Computed values

DFT (PBE) run on LiFeMnO4 (Imma) finished: ΔH_f = -1.66 eV/atom